DFT results

* NaInGeF6 [P312]: GGA-PBEsol c33 26.91 GPa, c44 8.94 GPa, VRH Poisson's ratio 0.359, speed of sound (longitudinal, polycrystalline) 3.173 km/s, aggregate shear-wave velocity V_S 1.487 km/s, θ_D from elastic constants 194.2 K
* Ti2N2O [I4/mmm]: HSE c33 283.7 GPa, c44 31.75 GPa, VRH Poisson's ratio 0.373